Tc on Zn's site in wurtzite ZnO in P63mc (charge +1, spin 2, about Cs symmetry, nucleus: Tc with 5 O at 2.05 to 2.19 Å, part of the defect and with the most spin) was studied in PBEsol on HSE06 geometries (remark: not checked against measurements), where its ⁹⁹Tc quadrupole coupling χ = eQV_zz/h equals -12.4 MHz. Within PBEsol on HSE06 geometries, technetium incorporated on the tin sublattice (Tc_Sn) in cassiterite (SnO2) (charge +2, spin 1/2, about D2h symmetry, nucleus: Tc with 6 O at 1.89 to 1.93 Å, part of the defect and with the most spin) (remark: not checked against measurements) is found to have a ⁹⁹Tc quadrupole coupling χ = eQV_zz/h of -22.4 MHz.